{"compound": "3C-SiC", "space_group": "F-43m", "system": "S on C's site, charge +2, no free-carrier scattering, 1e20 defects/cm³", "method": "HSE06 (partly with r2SCAN force constants) + T-matrix and Boltzmann transport", "remark": "the same calculation in r2SCAN missed its lab check on dopants that give free carriers; may not be converged in the phonon mesh", "κL (300 K, defect mass perturbation only) [W/(m·K)]": 414}
{"compound": "ZnInGaO4", "space_group": "R3m", "system": "Ca on Ga's site, ordered model, charge -1, no free-carrier scattering, 1e20 defects/cm³, averaged over directions", "method": "PBEsol (partly with r2SCAN force constants) + T-matrix and Boltzmann transport", "remark": "the same calculation in r2SCAN missed its lab check on dopants that give free carriers; the real, disordered material conducts heat much less well", "κL (300 K, defect mass perturbation only) [W/(m·K)]": 22.9}
{"compound": "wurtzite aluminum nitride", "space_group": "P6_3mc, no. 186", "system": "substitutional carbon impurity at the aluminum site, q = +1, without phonon-carrier scattering, orientational average", "method": "PBEsol (partly with r2SCAN force constants) + T-matrix and Boltzmann transport", "remark": "the same calculation in r2SCAN missed its lab check on dopants that give free carriers; the defect's scattering is probably a little low", "lattice heat conductivity for 1 × 10¹⁷ defects per cubic centimetre at room temperature [W/(m·K)]": 312, "κL at room temperature with 1 × 10¹⁸ defects/cm³ [W/(m·K)]": 311, "κL at room temperature with 1 × 10¹⁹ defects/cm³ [W/(m·K)]": 295, "phonon thermal conductivity at room temperature and a defect density of 1 × 10²⁰ cm⁻³ [W/(m·K)]": 217, "κ_lat(300 K) at a defect concentration of 1×10²¹ cm⁻³ [W/(m·K)]": 105}